Computed values

## the gas-phase ligand exchange W((CH3)3CN)2(N(CH3)2)2 + BH3 → WH((CH3)3CN)2(N(CH3)2) + BH2N(CH3)2
ωB97X-D3(BJ) results
molar reaction entropy ΔrS at T = 298 K and p = 1 bar: 14.3 J/(mol K)
ΔZPE of reaction: 12.4 kJ/mol

## vapor-phase oxidative addition (OA) step RhCl(PF3) + H2S → RhH(SH)Cl(PF3)
ωB97X-D3(BJ) results
molar reaction entropy ΔrS at T = 298 K and p = 1 bar: -154.6 J/(mol K)
ΔZPE of reaction: 9.0 kJ/mol

## gas-phase silylation W((CH3)3CN)2(N(CH3)2)2 + SiH4 → W((CH3)3CN)2(N(CH3)2)(SiH3) + HN(CH3)2
ωB97X-D3(BJ) results
molar reaction entropy ΔrS at T = 298 K and p = 1 bar: 30.4 J/(mol K)
ΔZPE of reaction: 12.5 kJ/mol

## the gas-phase abstraction TiF4 + GeH3 → TiF3 + GeH3F
ωB97X-D3(BJ) results
molar reaction entropy ΔrS at T = 298 K and p = 1 bar: 17.2 J/(mol K)
ΔZPE of reaction: 4.7 kJ/mol